Calculated properties

PH₃ on AlN(0001) with 0.75 F per top Al atom, adsorbed without dissociation, 1.00/nm² by r2SCAN+rVV10 (remark: the slab has an unscreened polarization field; a bond of the surface opens) -> Bader net charge on the adsorbed molecule or its fragments 0.10 e, vacuum level shift ΔE_vac due to adsorption 0.06 eV
tetragonal (P42/nmc) HfO₂:Tm with Tm at a cation-site fraction of 6.25% and compensating V_O at an O-site fraction of 1.56%, fully relaxed, single Hf₃₀Tm₂O₆₃ SQS by r2SCAN+rVV10 (remark: not checked against measurements) -> shortest cell edge in the pseudocubic setting 5.062 Å, middle pseudocubic lattice parameter 5.068 Å, largest pseudocubic lattice parameter 5.151 Å
the reaction SiBrI3* → SiBrI2* + I* on Si-terminated HfSi(210) (axes b < c < a) by harmonic transition-state theory on optB88-vdW//rev-vdW-DF2 (remark: the same calculation in rev-vdW-DF2 missed its lab check on barriers; it probably has a faster way to split; a reactant or product has no intact minimum) -> log10 of the reverse rate coefficient in s⁻¹ per surface site at 300 °C, for unit coverages of the reacting species 10.5
near-interface oxygen vacancy in a-Al₂O₃/a-SiO₂, 5.2 Å into the amorphous Al2O3 from interface 1, total charge +2, reaction: H in the O vacancy + H on a nearby anion → the vacancy + H2 by r2SCAN + transition-state theory with a kT/h prefactor (remark: one path at one site in one model; an end point may not be fully relaxed; may include a change elsewhere in the stack; not checked against measurements) -> base-10 logarithm of the zero-point-corrected forward rate in s⁻¹ at 125 °C 7.7, base-10 logarithm of the zero-point-corrected forward rate in s⁻¹ at 400 °C 10.0, log10 of the backward rate constant in s⁻¹, including ZPE correction, at 125 °C -4.0, log10 of the backward rate constant in s⁻¹, including ZPE correction, at 400 °C 3.1
amorphous multicomponent oxide with In, Ga and Zn cations in a mole ratio of 3:2:1, O atom (bonded to 2 In and 1 Ga; 3.63 Å from the defect) at an O vacancy (charge +2; the missing O was bonded to 4 In; nearest metals In at 2.2 Å, In at 2.4 Å, In at 2.5 Å, In at 2.5 Å and In at 3.0 Å) by r2SCAN (remark: not checked against measurements; a learned potential made the glass; without the cell's charged background, about 0.2 eV higher per unit of positive charge; with the core hole its sign may differ) -> initial-state oxygen 1s core-electron binding energy minus its mean value in the film without defects -0.57 eV, O 1s binding energy shift without final-state effects, relative to the same atom in the absence of the defect 0.23 eV
AlN (P63mc) with Pb on 2.78% of the Al sites (1.3×10²¹ cm⁻³), periodic array of neutral dopants, at the undoped r2SCAN lattice, no spin-orbit coupling by HSE06 on r2SCAN geometries (remark: not checked against measurements; one dopant per cell can't show mixed charge states) -> free carriers per dopant in the host bands 0.00
the aqueous cleavage of the In-O bond of In(OH)2(H2O)-OIn(OH)2(H2O) (a cluster model of In2O3) by HF2⁻, 3 further explicit waters, etchant at 1 mol/L, a path on which the metal first binds the new group by LC-ωPBE-D3(BJ)/SMD//B3LYP-D4 (remark: this method missed its lab check; the change with temperature is unreliable; the metal has fewer neighbors than in many solids, so may react far more easily than its film; the metal may hold too few waters; ωB97M-V's barriers on metals are below measured ones; forms with a further bridge, which can be much lower, were left out) -> common logarithm of the transition-state theory (TST) rate per bond per second in 1 molar etchant at 80 °C 7.6
reaction Ir(hfac)(CO)2* → Ir(CO)2* + hfac* on Ir(111) precovered with 4.3 C2H5 per nm², 1.61 nm² cell, hfac: hexafluoroacetylacetonate by harmonic transition-state theory on optB88-vdW//rev-vdW-DF2 (remark: the same calculation in rev-vdW-DF2 missed its lab check on clean surfaces' barriers; the barrier may be too high, as the path starts above the reactants' lowest state; any barrier to entering the layer is left out; may be too fast, as any rise to the separated fragments isn't counted) -> log10 of the reactive sticking coefficient at 300 °C, neglecting site blocking by the layer -9.7
β-Si₃N₄(0001) surface with 6.0 OH and 6.0 NH groups per nm², C atom (in C12H33N4Zr; bonded to 3 H and C; C-C 1.53 Å; one of 3 alike) of reacted Zr(NEtMe)4 (turned into C12H33N4Zr (with H from the slab, on O)), adsorbate coverage of 0.67 per nm² by r2SCAN on r2SCAN+rVV10 geometries (remark: the surface is metastable, as it has a lower form; other products may be lower) -> ground-state Bader charge of C 0.07 e, Bader charge of C with the core hole (hole charge included) -1.06 e, Bader electrons gained by the adsorbate upon core-hole creation (overestimates the charge transfer) 0.08, initial-state C 1s CLS range over like atoms (max − min) 0.08 eV
TaN (P-6m2), Pt on Ta's site, rich limits set by the pure elements or spontaneous vacancies, ignoring other compounds by r2SCAN (remark: not checked against measurements) -> dissolution energy of Pt from bulk Pt (Ta-rich) 4.93 eV, dissolution energy of Pt from bulk Pt (N-rich) 2.28 eV
Al(C₂H₅)Cl₂* → Al(C₂H₅)Cl* + Cl* on the Al-terminated Ni₂Al₃(101̄1) surface by r2SCAN+rVV10//rev-vdW-DF2 (remark: this method puts whole depositions too far uphill) -> ΔE_rxn (species adsorbed separately) 0.12 eV
gaseous Hf(NMe2), name: (dimethylamido)hafnium by binary-encounter-Bethe (BEB) theory on G0W0 levels//ωB97X-D3(BJ) (remark: not checked against measurements) -> maximum total electron ionization cross section σ_max 15.9 Å², E(σ_max) for electron-impact ionization 59 eV